{"compound": "Au3Zn", "space_group": "#123", "method": "BEEF-vdW", "energy of formation [eV per atom]": -0.10}
{"compound": "indium monosulfide", "space_group": "#160", "system": "biaxially strained by -2.4% in the (0001) plane", "method": "HSE06+D3(BJ)", "calculated smallest direct gap [eV]": 2.169, "measured": "unstrained InS (β, orthorhombic): smallest direct gap = 2.58 eV"}
{"compound": "InGa4AsBi4", "space_group": "#160", "system": "lattice parameters set to InGa4AsSb4 values", "method": "r2SCAN meta-GGA", "calculated band gap [eV]": 0.00}
{"compound": "TiTa2Ir", "space_group": "P42/mmc", "method": "DFT-LDA", "volume [Å³ per atom]": 16.0}
{"compound": "ScSiSe3", "space_group": "R-3", "method": "r2SCAN+D3(BJ)", "remark": "doubtful: two programs disagree under rVV10", "hole mass (harmonic mean over directions) [m_e]": 2.196}
{"compound": "LaPtSbO6", "space_group": "P312", "system": "-1.6% biaxial strain in the (0001) plane", "method": "DFT (PBEsol)", "lowest optical phonon at the zone centre (negative if imaginary) [cm⁻¹]": 119.8, "mean electronic relative permittivity": 4.910, "long-wavelength refractive index (mean over directions)": 2.216, "birefringence (extraordinary less ordinary index)": -0.187}
{"compound": "ordered In0.5Ga0.5Te", "space_group": "#160", "method": "HSE06+D3(BJ)", "calculated band gap [eV]": 0.73}
{"compound": "Ca3MgO4", "space_group": "Cmmm", "system": "-1.6% uniaxial strain along [001]", "method": "DFT (PBEsol)", "energy relative to the unstrained cell [meV/atom]": 1.991, "uniaxial stress, positive in tension [GPa]": -3.200}
{"compound": "La2AgMg", "space_group": "#38", "method": "HSE06 hybrid DFT", "energy of formation [eV per atom]": -0.14}
{"compound": "SrCu2Se2", "space_group": "#164", "method": "GAM", "hole mass (harmonic mean over directions) [m_e]": 0.311}
{"compound": "CaAu2GeS2Se2", "space_group": "#5", "method": "HSE06 hybrid DFT", "calculated smallest direct gap [eV]": 2.261}
{"compound": "ordered Ba0.5Sr0.5PdGa", "space_group": "#164", "method": "MACE-MPA-0 (machine-learned potential)", "energy of formation [eV per atom]": -0.64}
{"compound": "CsKAg2ZrS4", "space_group": "P2", "method": "r2SCAN meta-GGA", "volume [Å³ per atom]": 28.4}
{"compound": "ordered In0.75Ga0.25P", "space_group": "#115", "method": "DFT (PBEsol)", "lowest optical phonon at the zone centre (negative if imaginary) [cm⁻¹]": 58.51}
{"compound": "strontium carbonate", "space_group": "#160", "system": "uniaxial strain ∥ [1-100]: -1%", "method": "r2SCAN+D3(BJ)-ATM", "lowest optical phonon at the zone centre (negative if imaginary) [cm⁻¹]": 152.4, "mean electronic relative permittivity": 2.736, "long-wavelength refractive index (mean over directions)": 1.654, "measured": "unstrained SrCO3 (Pnma): refractive index = 1.61 (at 589 nm)"}
{"compound": "Rb4HgSb2", "space_group": "#166", "method": "DFT (PBEsol)", "remark": "doubtful", "static permittivity": 8.6}
{"compound": "2H delafossite copper(I) aluminate", "system": "biaxially strained by +1.6% in the (10-10) plane", "method": "DFT-LDA", "lowest optical phonon at the zone centre (negative if imaginary) [cm⁻¹]": 86.56}
{"compound": "TiIrRhAl", "space_group": "#119", "method": "vdW-DF3-opt2", "energy of formation [eV per atom]": -1.00}
{"compound": "niobium metal", "space_group": "#70", "system": "under biaxial strain of +1.5% in the (010) plane, other dimensions fixed", "method": "DFT (PBEsol)", "mean distance to the nearest neighbour [Å]": 2.774, "shortest distance from Nb to its first shell of neighbours [Å]": 2.774, "longest distance from Nb to its first shell of neighbours [Å]": 3.008}
{"compound": "YAgSe2", "space_group": "#12", "system": "biaxially strained by -1% in the (010) plane", "method": "r2SCAN meta-GGA", "remark": "without LO-TO splitting", "top optical phonon [cm⁻¹]": 207}
{"compound": "ZrHf2NbN4", "space_group": "P4/mmm", "method": "SevenNet-0 (machine-learned potential)", "shear modulus (Hill average) [GPa]": 92.09, "Young's modulus (Hill average) [GPa]": 249.6, "elastic constant C11 [GPa]": 415.7, "elastic constant C12 [GPa]": 278.4, "elastic constant C13 [GPa]": 175.0, "elastic constant C33 [GPa]": 498.8}
{"compound": "Cu3AsS4", "space_group": "#215", "system": "biaxially strained by +0.8% in the (001) plane", "method": "r2SCAN meta-GGA", "remark": "without LO-TO splitting", "top optical phonon [cm⁻¹]": 323}
{"compound": "BaIr2As2", "space_group": "#139", "method": "PET-OMat-S (machine-learned potential)", "lowest optical phonon at the zone centre (negative if imaginary) [cm⁻¹]": 70.78}
{"compound": "ordered Cd0.25Hg0.25Zn0.5S", "space_group": "#8", "system": "at p = 2 GPa", "method": "HSE06 hybrid DFT", "longest distance from Hg to its first shell of neighbours [Å]": 2.526, "change in volume [%]": -2.823}